First-principles data

PBEsol+SOC gives FeCoNi3 (Cm) (remark: doubtful: it includes the strain energy of another functional's geometry) an energy of mixing from Fe2Ni3 and Co2Ni3 in the C2/m structure of -11.26 meV/atom.